BaZn2Al5 in Immm / r2SCAN, from the Fermi surface / mean plasma frequency: 4.52 eV